Calculated properties

the gas-phase abstraction Al(CH3CH(CH3)O)(CH3)2 + H → Al(CH3CH(CH2)O)(CH3)2 + H2
functional: ωB97X-D3(BJ)
first product's Hirshfeld charge on aluminum: 0.60 e
newly formed H–H bond length in the second product: 0.76 Å
H–H Mayer bond order (newly formed bond, second product): 1.00